Calculations on CaIrO3-type Ga2O3 (space group Cmcm) with GFN1-xTB (tight binding) yield an energy per atom referenced to the C2/m structure of 351.9 meV atom⁻¹.

Calculations on Sc3AsSeS (space group #44) (-1.5% biaxial strain in the (001) plane) with MS-B86bl yield a density of electronic states g(E) within roughly 0.2 eV on either side of the Fermi level of 0.435 states/eV per atom, a strain energy of 5.684 meV atom⁻¹ and a ⟨σ∥⟩ (tension positive) of -2.735 GPa.

With HSE, we obtain for ordered IrSnSe0.5S0.5 (space group #7) (-1.2% biaxial strain in the (010) plane) a theoretical Eg^dir of 1.463 eV, a strain energy of 5.361 meV atom⁻¹ and a ⟨σ∥⟩ (tension positive) of -3.760 GPa.

Calculations on C8H8Br4 (space group #14) (at 2 GPa) with MS1 yield a direction-averaged hole mass mh (harmonic mean) of 1.410 m0.

With MACE-MPA-0 (machine-learned potential), we obtain for ordered K0.5Li1.5S (space group #166) an elastic stiffness constant C44 of 6.18 GPa, a ν_VRH of 0.297, a longitudinal wave velocity of the polycrystalline aggregate of 4.895 km/s, a S-wave velocity of the polycrystalline material of 2.629 km/s and a Debye temperature derived from elastic moduli of 328.4 K.

With GGA-PBEsol, we obtain for La4ZnCdAs8 (space group I-42m) (+1% uniaxial strain along [100]) an atomic volume of 23.9 Å³/atom.

Calculations on Ta8AlP3 (space group P422) with GAM yield a formation energy from the elements of -0.69 eV/atom.

Calculations on SbSe2 (space group C2/m) (-1% biaxial strain in the (001) plane) with r2SCAN+D3(BJ) yield an effective mass of electrons of 0.29 m0.